First-principles data

Crystal, Symmetry, System, experimental value, Functional, Remark, Surface energy [J/m2]
InGa2Al2As5, Cm, "(010) surface, 6.2 Å film", -, r²SCAN, doubtful: it includes the strain energy of another functional's geometry, 0.78
SiO2(010) surface, #9, film thickness 8.8 Å, "SiO2 (amorphous, fused silica): mean surface energy = 0.3 J/m² (approximate, solid-vapour)", PBE+D3(BJ), doubtful: it includes the strain energy of another functional's geometry, 1.78
hexagonal Mn3Ga(0001) surface, -, film thickness 6.3 Å, -, PBEsol, not the ground state; doubtful: it includes the strain energy of another functional's geometry, 2.10
NaCl-type SnSe(001) surface, -, film thickness 6.0 Å, -, r²SCAN, -, 0.08